Simulation summary

Calculations on amorphous In2O3 with an O vacancy with HISS (remark: a learned potential made the glass; leaves out levels buried in the valence band; some of its traps are shallow in r2SCAN, and may ionise in a larger cell) yield a std. dev. over sites of the occupied defect KS level, charge 0 of 0.43 eV.
With rev-vdW-DF2, we obtain for an adlayer of NH2 on N-terminated ε-TaN(10-11) (1.12 nm² cell) (remark: not checked against measurements; the surface itself rearranges; at best metastable in rev-vdW-DF2; a forced packing, past saturation) a mean energy of formation per adsorbate from NH3(g) and H2(g) at 12.5 per nm² of -0.62 eV.
With ωB97M-V/SMD//B3LYP-D4, we obtain for the third intermediate in the aqueous cleavage of the Si-N bond of SiF3-N(SiH3)2 (a cluster model of silicon nitride) by water (helped by NH4⁺) (3 further explicit waters, etchant at 1 mol/L, associative path; at this point: adduct) a Wiberg bond index of the Si–N bond to the leaving group of 0.43, an intrinsic atomic orbital (IAO) charge on the Si center of 1.99 e, a q_IAO(leaving N) of -1.11 e and a WBI of the newly formed Si–O bond of 0.73.
With scalar-relativistic CCSD(T), we obtain for the helium–cobalt neutral-atom pair in isolation (lowest electronic state found, relative to the separated-atom limit) (remark: not checked against measurements) a V(r = 0.6 Å) of 67.85 eV, a V(r = 0.7 Å) of 40.28 eV, a V(r = 0.8 Å) of 24.15 eV, a V(r = 0.9 Å) of 14.56 eV, a V(r = 1 Å) of 8.870 eV and a V(r = 1.1 Å) of 5.518 eV.